RhCuAl4 in I422 by optB88-vdW => N(E) within ~0.4 eV of E$_F$ 0.423 states/eV per atom